Calculated properties

1. Pt2Ag3LiO6 (C2/m): r²SCAN distance between the nearest platinum and oxygen atoms 2.02 Å, distance between the nearest lithium and oxygen atoms 2.07 Å, distance between the nearest silver and oxygen atoms 2.09 Å
2. K2Mg2Ge2O7 (P-31m): r²SCAN distance between the nearest germanium and oxygen atoms 1.75 Å, distance between the nearest magnesium and oxygen atoms 2.11 Å, distance between the nearest potassium and oxygen atoms 2.80 Å
3. (NH4)2Cu2P6O18·8H2O (P-1): r²SCAN+U+rVV10 distance between the nearest hydrogen and oxygen atoms 0.97 Å, distance between the nearest nitrogen and hydrogen atoms 1.02 Å, distance between the nearest phosphorus and oxygen atoms 1.48 Å, distance between the nearest copper and oxygen atoms 1.92 Å
4. NpSrBa2O6 (P2_1/c): r²SCAN+U distance between the nearest neptunium and oxygen atoms 2.07 Å, distance between the nearest strontium and oxygen atoms 2.46 Å, distance between the nearest barium and oxygen atoms 2.67 Å
5. ordered K0.5Li0.5F (P4/nmm): r²SCAN distance between the nearest lithium and fluorine atoms 1.86 Å, distance between the nearest potassium and fluorine atoms 2.64 Å
6. NpZn2RbCl8 (R-3): r²SCAN+U distance between the nearest zinc and chlorine atoms 2.18 Å, distance between the nearest neptunium and chlorine atoms 2.77 Å, distance between the nearest rubidium and chlorine atoms 3.72 Å
7. UPb3Tl2Te6 (C2/m): r²SCAN+rVV10 distance between the nearest uranium and tellurium atoms 3.07 Å, distance between the nearest lead and tellurium atoms 3.13 Å, distance between the nearest thallium and tellurium atoms 3.32 Å
8. RbAgAc2F8 (Pmmm): r²SCAN distance between the nearest actinium and fluorine atoms 2.51 Å, distance between the nearest silver and fluorine atoms 2.62 Å, distance between the nearest rubidium and fluorine atoms 2.75 Å
9. CaB2TeO6 (R-3): r²SCAN distance between the nearest boron and oxygen atoms 1.38 Å, distance between the nearest tellurium and oxygen atoms 2.19 Å, distance between the nearest calcium and oxygen atoms 2.37 Å
10. CuYSrTe3 (Cmcm): r²SCAN+rVV10 distance between the nearest copper and tellurium atoms 2.63 Å, distance between the nearest yttrium and tellurium atoms 3.04 Å, distance between the nearest strontium and tellurium atoms 3.33 Å
11. Nb4GeC2S (P-6m2): r²SCAN distance between the nearest niobium and carbon atoms 2.21 Å, distance between the nearest niobium and sulfur atoms 2.61 Å, distance between the nearest niobium and germanium atoms 2.72 Å
12. RhAgK2Br6 (P-3m1): r²SCAN+rVV10 distance between the nearest rhodium and bromine atoms 2.51 Å, distance between the nearest silver and bromine atoms 2.82 Å, distance between the nearest potassium and bromine atoms 3.42 Å
13. GeSe (R3m): r²SCAN distance between the nearest germanium and selenium atoms 2.62 Å
14. Fe5Er3O12 (Ia-3d): r²SCAN+U distance between the nearest iron and oxygen atoms 1.87 Å, distance between the nearest erbium and oxygen atoms 2.34 Å
15. Ba6SrCa2 (P-6m2): r²SCAN smallest barium–barium separation d_min 4.00 Å, distance between the nearest barium and calcium atoms 4.22 Å, smallest strontium–strontium separation d_min 4.40 Å
16. WInNaF6 (P-31c): r²SCAN+U distance between the nearest tungsten and fluorine atoms 1.98 Å, distance between the nearest sodium and fluorine atoms 2.31 Å, distance between the nearest indium and fluorine atoms 2.75 Å